First-principles data

Fr3Cs2HBr4 (C2/m) by r²SCAN => electron effective mass 0.59 m_e
WRe2S2Se4 (Cm) by HSE06+D3(BJ) => electron effective mass 0.66 m_e